At the DD-PBE0 + transition-state theory with r2SCAN prefactors level, an O vacancy in amorphous InGaZnO4 of low density (5.53 g/cm³) (168-atom sample no. 5) (remark: a learned potential made the glass; not checked against measurements; corrected for the glass's own relaxation) shows a trap-limited defect diffusivity at 100 °C as log10(D in cm²/s), EF at the CBM, trapping in charge state 0 of -30.8, a trap-limited defect diffusivity at 200 °C as log10(D in cm²/s), EF at the CBM, trapping in charge state 0 of -24.3, a trap-limited defect diffusivity at 300 °C as log10(D in cm²/s), EF at the CBM, trapping in charge state 0 of -20.0 and a trap-limited defect diffusivity at 400 °C as log10(D in cm²/s), EF at the CBM, trapping in charge state 0 of -17.0.

At the PBEsol ΔSCF on r2SCAN+rVV10 geometries level, an Al atom (bonded to 3 Cl, and to O of the surface) of intact adsorbed AlCl3 on amorphous SiO2 surface with OH at an areal density of 4.1 nm⁻² (adsorbate coverage of 0.69 per nm²) (remark: its lab check passed, but had no case like this; one small patch, and a learned potential made the glass; the surface is metastable, as it has a lower form; its calibration, in a metal, may not carry over) shows an Al 2p3/2 binding energy (referenced to the vacuum level of the adsorbate-free surface, calibrated to one measured line) of 80.87 eV.